DFT results

compound, symmetry, system, method, result, experiment
AcAsS, P4mm, -, r2SCAN+D4, density 7.06 g cm⁻³; E_compound − E_competing phases 24 meV/atom, -
K3Li2Au, P4/nmm, nonmagnetic calculation, r2SCAN, density 1.99 g cm⁻³; cohesive energy 1.69 eV per atom; density of states at the Fermi energy 0.467 per eV per atom, -
Zr4CON2, I4/mmm, -, r2SCAN, density 7.08 g cm⁻³; cohesive energy 7.28 eV per atom; density of states at the Fermi energy 0.29 per eV per atom, -
Zr4CoP, P4/mcc, -, r2SCAN+rVV10, density 6.84 g cm⁻³; E_compound − E_competing phases 116 meV/atom; cohesive energy 6.04 eV per atom; density of states at the Fermi energy 0.88 per eV per atom, -
Ca2GaSiC6, P3m1, -, r2SCAN, density 2.97 g cm⁻³; cohesive energy 5.97 eV per atom; density of states at the Fermi energy 0.212 per eV per atom, -
Sr3Au2O6, Pmmm, -, r2SCAN, density 7.19 g cm⁻³; E_compound − E_competing phases 30 meV/atom; cohesive energy 4.53 eV per atom, -
Hf2Ni2GaBi, P-4m2, nonmagnetic calculation, r2SCAN, density 11.42 g cm⁻³; cohesive energy 5.03 eV per atom, -
CdAsP, I212121, -, r2SCAN+rVV10, density 5.17 g cm⁻³; E_compound − E_competing phases 24 meV/atom; cohesive energy 2.78 eV per atom, -
silver hexafluorogermanate, P-31m, -, r2SCAN+D4, density 5.38 g cm⁻³; E_compound − E_competing phases -32 meV/atom, -
RaPbSn, P-3m1, -, r2SCAN+rVV10, density 7.94 g cm⁻³; E_compound − E_competing phases 10 meV/atom; cohesive energy 3.34 eV per atom; density of states at the Fermi energy 0.02 per eV per atom, -
RbSnP, P63mc, -, r2SCAN+rVV10, density 4.21 g cm⁻³; E_compound − E_competing phases -42 meV/atom; cohesive energy 3.06 eV per atom, -
La4Th, R-3m, -, r2SCAN, density 7.32 g cm⁻³; cohesive energy 4.31 eV per atom, -
Th3SiC, Cmcm, -, r2SCAN, density 10.12 g cm⁻³; E_compound − E_competing phases 31 meV/atom; cohesive energy 6.51 eV per atom; density of states at the Fermi energy 0.65 per eV per atom, -
ThFe2B2, I4/mmm, -, r2SCAN, density 9.32 g cm⁻³; cohesive energy 5.81 eV per atom; density of states at the Fermi energy 0.464 per eV per atom, -
NaAl5Ge, Amm2, -, r2SCAN+rVV10, density 2.91 g cm⁻³; E_compound − E_competing phases 113 meV/atom; cohesive energy 3.41 eV per atom; density of states at the Fermi energy 0.29 per eV per atom, -
cubic K2Sn2O3, -, -, r2SCAN, density 4.13 g cm⁻³; E_compound − E_competing phases -56 meV/atom; cohesive energy 3.98 eV per atom, "K2Sn2O3 (rhombohedral, R-3m): density = 3.98 g/cm³"
Li4AlH3O2, P-3m1, -, r2SCAN+D4, density 1.88 g cm⁻³, -
Cs2NiSb2, Cmcm, -, r2SCAN+rVV10, density 5.17 g cm⁻³; E_compound − E_competing phases 29 meV/atom; cohesive energy 2.88 eV per atom, -
CaSn, Cmmm, -, PBEsol, density 4.89 g cm⁻³; density of states at the Fermi energy 0.33 per eV per atom, -
PdGa2Cl6, Fm-3m, -, r2SCAN+rVV10, density 3.58 g cm⁻³; E_compound − E_competing phases 504 meV/atom; cohesive energy 2.75 eV per atom, -
Cs2Cd2W3O12, R3, -, r2SCAN, density 4.32 g cm⁻³; E_compound − E_competing phases 112 meV/atom; cohesive energy 5.31 eV per atom, -
TaVC2, R-3m, -, r2SCAN, density 10.48 g cm⁻³; E_compound − E_competing phases 62 meV/atom; density of states at the Fermi energy 0.35 per eV per atom, -
KGeF5, P212121, -, r2SCAN, density 3.46 g cm⁻³; E_compound − E_competing phases -31 meV/atom; cohesive energy 4.17 eV per atom, -
NaAsTe2, R-3m, -, r2SCAN+rVV10, density 5.21 g cm⁻³; cohesive energy 2.70 eV per atom, -
Na2LiAlH6, Fm-3m, -, r2SCAN, density 1.47 g cm⁻³; E_compound − E_competing phases -10 meV/atom; cohesive energy 2.44 eV per atom, density = 1.405 g/cm³
CaLa2SbPo2, P-3m1, -, r2SCAN+rVV10, density 6.77 g cm⁻³; E_compound − E_competing phases 5 meV/atom; cohesive energy 4.64 eV per atom; density of states at the Fermi energy 0.31 per eV per atom, -
ZrRuSi, P-62m, -, PBEsol, density 7.83 g cm⁻³; density of states at the Fermi energy 0.44 per eV per atom, -
Na2Dy3O(BO3)3, Cm, -, r2SCAN, density 5.49 g cm⁻³; E_compound − E_competing phases 43 meV/atom, -
Ra8HfSn3O16, I4/mmm, nonmagnetic calculation, r2SCAN, density 8.82 g cm⁻³; cohesive energy 5.32 eV per atom, -
NaDyTi2O6, Pmc21, -, r2SCAN, density 5.68 g cm⁻³; E_compound − E_competing phases -27 meV/atom, -
Er2AlSi2, Immm, -, r2SCAN, density 7.06 g cm⁻³; E_compound − E_competing phases -6 meV/atom; density of states at the Fermi energy 0.43 per eV per atom, -
Cs2Y2W3O13, C2/c, -, r2SCAN, density 5.11 g cm⁻³; E_compound − E_competing phases 83 meV/atom; cohesive energy 6.25 eV per atom, -